DFT results

YAgZnF6 (yttrium silver zinc fluoride) [P-31c] was studied in r²SCAN shifted to the HSE06 gap, where its no(589 nm) equals 1.53 and its index of refraction for c-polarized light (589 nm) equals 1.50.
Within r²SCAN+U shifted to the HSE06 gap, KCr(CO3)2 [R-3] is found to have a no(589 nm) of 1.82 and an index of refraction for c-polarized light (589 nm) of 1.57.